First-principles data

- Ru(acac)2(CO)2 adsorbed on Ru(10-15) precovered with 8.9 H per nm², 1.69 nm² cell, acac: acetylacetonate: rev-vdW-DF2 q_ads (Bader) -0.64 e, adsorbate-induced work function change -1.50 eV, highest-frequency harmonic mode of the adsorbate 3114 cm-1